Simulation summary

With r2SCAN, we obtain for CaP₄O₁₁ [No. 14] a Bader volume averaged over Ca sites of 12.2 Å^3, a Bader volume averaged over P sites of 3.0 Å^3 and a Bader volume averaged over O sites of 17.6 Å^3.
With r2SCAN, we obtain for RaMoO₄ [No. 88] a Bader volume averaged over Ra sites of 27.8 Å^3, a Bader volume averaged over Mo sites of 10.8 Å^3 and a Bader volume averaged over O sites of 17.2 Å^3.
Calculations on SrCa₂V₂O₈ [No. 148] with r2SCAN yield a Bader volume averaged over Sr sites of 16.8 Å^3, a Bader volume averaged over Ca sites of 11.7 Å^3, a Bader volume averaged over V sites of 7.2 Å^3 and a Bader volume averaged over O sites of 14.4 Å^3.
Calculations on C₃₈H₃₈O₂ [No. 2] with r2SCAN+rVV10 yield a Bader volume averaged over C sites of 10.2 Å^3, a Bader volume averaged over H sites of 6.6 Å^3 and a Bader volume averaged over O sites of 13.8 Å^3.
Calculations on La₂Au₃Si₃ [No. 59] with r2SCAN yield a Bader volume averaged over La sites of 21.7 Å^3, a Bader volume averaged over Au sites of 23.9 Å^3 and a Bader volume averaged over Si sites of 17.7 Å^3.
With r2SCAN, we obtain for W3Si4 [I4/mmm] a Bader volume averaged over W sites of 15.3 Å^3 and a Bader volume averaged over Si sites of 12.5 Å^3.
Calculations on perovskite calcium zirconium sulfide [No. 62] with r2SCAN yield a Bader volume averaged over Ca sites of 13.6 Å^3, a Bader volume averaged over Zr sites of 12.4 Å^3 and a Bader volume averaged over S sites of 28.4 Å^3.
Calculations on ordered Ta₂W₀.₅Mo₀.₅ [No. 123] with r2SCAN yield a Bader volume averaged over Ta sites of 16.5 Å^3, a Bader volume averaged over W sites of 19.2 Å^3 and a Bader volume averaged over Mo sites of 17.9 Å^3.
Calculations on Li2MnPtO6 [C2] with r2SCAN yield a Bader volume averaged over Li sites of 3.1 Å^3, a Bader volume averaged over Mn sites of 6.5 Å^3, a Bader volume averaged over Pt sites of 11.4 Å^3 and a Bader volume averaged over O sites of 13.4 Å^3.
Calculations on ScMg5In2 [Amm2] with r2SCAN yield a Bader volume averaged over Sc sites of 15.4 Å^3, a Bader volume averaged over Mg sites of 11.3 Å^3 and a Bader volume averaged over In sites of 52.5 Å^3.
With r2SCAN+rVV10, we obtain for ordered RbMg₀.₅Zn₀.₅Cl₃ [No. 166] a Bader volume averaged over Rb sites of 27.3 Å^3, a Bader volume averaged over Mg sites of 5.3 Å^3, a Bader volume averaged over Zn sites of 10.1 Å^3 and a Bader volume averaged over Cl sites of 29.6 Å^3.
With r2SCAN, we obtain for Cr₂FeB₂ [No. 71] a Bader volume averaged over Cr sites of 9.1 Å^3, a Bader volume averaged over Fe sites of 10.1 Å^3 and a Bader volume averaged over B sites of 8.2 Å^3.
Calculations on Tl₂Cd₃Cl₈ [No. 12] with r2SCAN+rVV10 yield a Bader volume averaged over Tl sites of 32.8 Å^3, a Bader volume averaged over Cd sites of 15.9 Å^3 and a Bader volume averaged over Cl sites of 31.0 Å^3.
Calculations on Ca3Mg2Pd3 [P63/mcm] with r2SCAN yield a Bader volume averaged over Ca sites of 15.6 Å^3, a Bader volume averaged over Mg sites of 7.7 Å^3 and a Bader volume averaged over Pd sites of 38.9 Å^3.
With r2SCAN+U, we obtain for Na₄MgNi₄O₁₀ [No. 1] a Bader volume averaged over Na sites of 7.8 Å^3, a Bader volume averaged over Mg sites of 4.4 Å^3, a Bader volume averaged over Ni sites of 7.3 Å^3 and a Bader volume averaged over O sites of 12.9 Å^3.
Calculations on RbRh₂BiSb [No. 107] with r2SCAN+rVV10 yield a Bader volume averaged over Rb sites of 27.1 Å^3, a Bader volume averaged over Rh sites of 20.9 Å^3, a Bader volume averaged over Bi sites of 33.1 Å^3 and a Bader volume averaged over Sb sites of 30.1 Å^3.
With r2SCAN, we obtain for Sr₃Ga₄Ge₂ [No. 12] a Bader volume averaged over Sr sites of 20.5 Å^3, a Bader volume averaged over Ga sites of 25.6 Å^3 and a Bader volume averaged over Ge sites of 30.7 Å^3.
Calculations on Sr₃Ni₄Sn₄ [No. 71] with r2SCAN yield a Bader volume averaged over Sr sites of 19.7 Å^3, a Bader volume averaged over Ni sites of 20.4 Å^3 and a Bader volume averaged over Sn sites of 29.8 Å^3.
With r2SCAN, we obtain for TiIrAl [No. 189] a Bader volume averaged over Ti sites of 9.8 Å^3, a Bader volume averaged over Ir sites of 28.7 Å^3 and a Bader volume averaged over Al sites of 6.8 Å^3.
Calculations on HoPt₂In [No. 194] with r2SCAN yield a Bader volume averaged over Ho sites of 15.3 Å^3, a Bader volume averaged over Pt sites of 23.3 Å^3 and a Bader volume averaged over In sites of 17.7 Å^3.
Calculations on C₁₂H₁₂ClNO₃ [No. 2] with r2SCAN+rVV10 yield a Bader volume averaged over C sites of 9.2 Å^3, a Bader volume averaged over H sites of 6.2 Å^3, a Bader volume averaged over O sites of 16.4 Å^3, a Bader volume averaged over N sites of 12.7 Å^3 and a Bader volume averaged over Cl sites of 29.1 Å^3.
With r2SCAN, we obtain for Na₂Cr₂SnS₆ [No. 12] a Bader volume averaged over Na sites of 9.5 Å^3, a Bader volume averaged over Cr sites of 9.8 Å^3, a Bader volume averaged over Sn sites of 14.2 Å^3 and a Bader volume averaged over S sites of 28.3 Å^3.
Calculations on Zr₃Sn₂S₈ [No. 12] with r2SCAN+rVV10 yield a Bader volume averaged over Zr sites of 12.5 Å^3, a Bader volume averaged over Sn sites of 23.4 Å^3 and a Bader volume averaged over S sites of 29.1 Å^3.
With r2SCAN, we obtain for SrPtSn₂ [No. 71] a Bader volume averaged over Sr sites of 19.4 Å^3, a Bader volume averaged over Pt sites of 28.1 Å^3 and a Bader volume averaged over Sn sites of 27.2 Å^3.
With r2SCAN+rVV10, we obtain for CsAuBr₄ [No. 14] a Bader volume averaged over Cs sites of 37.3 Å^3, a Bader volume averaged over Au sites of 24.2 Å^3 and a Bader volume averaged over Br sites of 36.8 Å^3.
With r2SCAN, we obtain for Sc₂CrIr₅B₂ [No. 127] a Bader volume averaged over Sc sites of 9.4 Å^3, a Bader volume averaged over Cr sites of 9.7 Å^3, a Bader volume averaged over Ir sites of 18.5 Å^3 and a Bader volume averaged over B sites of 6.5 Å^3.
With r2SCAN, we obtain for magnesium hydrogen selenite [No. 14] a Bader volume averaged over Mg sites of 4.7 Å^3, a Bader volume averaged over H sites of 1.5 Å^3, a Bader volume averaged over Se sites of 15.5 Å^3 and a Bader volume averaged over O sites of 15.7 Å^3.
With r2SCAN, we obtain for HfCoPdGa [No. 216] a Bader volume averaged over Hf sites of 12.9 Å^3, a Bader volume averaged over Co sites of 14.5 Å^3, a Bader volume averaged over Pd sites of 18.8 Å^3 and a Bader volume averaged over Ga sites of 14.4 Å^3.
Calculations on CaAu3Ga3 [P21/m] with r2SCAN yield a Bader volume averaged over Ca sites of 13.4 Å^3, a Bader volume averaged over Au sites of 24.5 Å^3 and a Bader volume averaged over Ga sites of 16.0 Å^3.
Calculations on Li₆Ho(BO₃)₃ [No. 14] with r2SCAN yield a Bader volume averaged over Li sites of 3.0 Å^3, a Bader volume averaged over Ho sites of 12.6 Å^3, a Bader volume averaged over B sites of 1.7 Å^3 and a Bader volume averaged over O sites of 16.6 Å^3.
Calculations on Zr₄CN [No. 74] with r2SCAN yield a Bader volume averaged over Zr sites of 18.3 Å^3, a Bader volume averaged over C sites of 15.1 Å^3 and a Bader volume averaged over N sites of 12.7 Å^3.
Calculations on Mg₂CoO₄ [No. 227] with r2SCAN+U yield a Bader volume averaged over Mg sites of 4.5 Å^3, a Bader volume averaged over Co sites of 8.7 Å^3 and a Bader volume averaged over O sites of 13.6 Å^3.